Ga-Zn-O in the amorphous phase (Ga:Zn at. ratio 1:2), Zn atom (with a share of the trapped electrons; neighbours O at 2.00, 2.13 and 2.19 Å; nearest metal Ga at 2.70 Å; 1.56 Å from the defect) at an O vacancy (charge 0; the missing O was bonded to 1 Ga and 2 Zn; nearest metals Zn at 1.6 Å, Zn at 1.6 Å, Ga at 1.6 Å, Zn at 3.3 Å and Zn at 3.4 Å) by LAK ΔSCF on r2SCAN geometries (remark: not checked against measurements; a learned potential made the glass) => Zn 2p core-level binding energy shift relative to the Zn average in the defect-free film 0.54 eV
α-quartz SiO₂(10-10) (7.6 vicinal silanols nm⁻²), band of the O-H stretch of hydrogen-bonded OH bonded to Si (the higher in wavenumber of 2 such; one mode per cell) at the reacting site after the step O-H* + HfCl4 → O-HfCl3* + HCl, 1.3 nm² supercell by r2SCAN+rVV10 (remark: not checked against measurements; the product may have lower forms) => infrared intensity I⊥ (per cell, field perpendicular to the surface plane) 0.6 km/mol
NiCl₂(10-14) with one added NiCl₂ unit, reaction Ni* + Cl* + HNMe2(g) → Ni(NMe2)* + HCl(g) at the added Ni atom (originally bonded to 4 Cl), surface unit cell of 1.44 nm² by r2SCAN+rVV10 (remark: not checked against measurements) => reaction energy of the ligand's uptake 0.22 eV
antiferrodistortive strontium titanium oxide, Tc dopant on a Ti site (TcTi), spin magnetic moments of 0 and 1 μB in charge states +3 and +2, respectively by HSE06 + one-dimensional multiphonon theory (remark: the carrier changes its orbital on the way; depends on the cell's size; may include a distortion of the host itself; from an extrapolated curve; other routes probably dominate; such values missed their lab check badly, and real capture can be far faster) => direct NMP electron capture cross section, 300 K, charge state +3 1.6e-19 cm², direct NMP electron capture cross section, 150 K, charge state +3 7.9e-20 cm², direct NMP electron capture cross section, 450 K, charge state +3 4.7e-19 cm², electron capture coefficient Cn at 300 K by direct multiphonon capture, initial charge state +3 1.8e-12 cm³/s, Eσ for electron capture near 300 K, initial charge state q = +3 0.05 eV
solid Ga(C14H23N2O2)(Me)2 (C14H23N2O2 has SMILES CC(C1=NC(C(C)C)CO1)=C1[N-]C(C(C)C)CO1), molecular crystal, P212121, Z = 8 (primitive cell), model packing from the Al analogue, not an observed structure by rev-vdW-DF2 => mean Ga-N bond length 1.983 Å, mean Ga-C bond length 1.986 Å, intermolecular d_min(O···H) 2.35 Å, intermolecular d_min(H···H) 2.17 Å, intermolecular d_min(C···C) 3.31 Å
otherwise H-covered Si(110), reaction SnCl4(g) → SnCl3* + Cl* (dissociative adsorption) at two top atoms that face each other across a trough (bare Si and bare Si), 1.25 nm² cell by ωB97M-V//r2SCAN+rVV10 (remark: not checked against measurements) => energy of the product relative to the separated reactants -3.56 eV
one V atom on a free-standing graphene membrane with a F-terminated nanopore made by removing one six-membered ring, with 6 rim atoms bearing one F each by r2SCAN+rVV10 (remark: not checked against measurements; leaving the opening costs more; a lower state that displaces an atom of the sheet isn't counted) => Eb for penetration through the sheet, from the most stable site 0.66 eV
amorphous In-Ga-Zn oxide (In:Ga:Zn = 1:3:6), O atom (bonded to 1 Ga and 3 Zn at 1.90 to 2.22 Å), defect-free, quenched sample 7 by LAK on r2SCAN geometries (remark: such values missed their lab check; a learned potential made the glass) => ¹⁷O quadrupole coupling C_Q (eQV_zz/h) -2.92 MHz
formation of TaI₄ and GeH₃I from TaI₅ and GeH₃ via gas-phase abstraction by ωB97M-V//ωB97X-D3(BJ) (remark: this method missed its lab check on transition metals' reaction enthalpies; strong spin-orbit coupling is left out) => enthalpy of reaction at 298 K -124.1 kJ mol⁻¹, reaction Gibbs energy ΔrG at 100 °C and 1 bar -128.8 kJ mol⁻¹, reaction Gibbs energy ΔrG at 200 °C and 1 bar -130.2 kJ mol⁻¹, reaction Gibbs energy ΔrG at 300 °C and 1 bar -131.6 kJ mol⁻¹, reaction Gibbs energy ΔrG at 400 °C and 1 bar -133.0 kJ mol⁻¹
tin at the Σ7 (321)[-111] symmetric tilt grain boundary in fcc rhodium, A = 0.81 nm² per solute by PBEsol (remark: the same calculation in r2SCAN missed its lab check) => impurity segregation energy from substitutional solution in bulk rhodium, energetically most favourable site (negative if bound) -0.36 eV
regular Si-Si bond with an added N atom near the SiO₂/Si₀.₅Ge₀.₅(001) interface, Si₀.₅Ge₀.₅ strained to Si, within Si₀.₅Ge₀.₅, 1.6 Å from interface no. 1 by HSE06 (remark: one site in one model; the defect moves or rebonds away from this site; its rebonding leaves an atom further out short of a bond; this method missed its lab check) => E(+1/-1) − EV, with EV of Si₀.₅Ge₀.₅ 0.47 eV
bilayer of ZrSSe (Se-Zr-S from the bottom) on ZrSSe (S-Zr-Se from the bottom) in AbC CaB stacking, sites labeled bottom to top, uppercase for anions and lowercase for cations by HSE06-D3(BJ) on r2SCAN+rVV10 geometries (remark: not checked against measurements; sensitive to the layer spacing, which this method didn't relax) => stacking energy relative to AbC AbC 139.52 meV per unit cell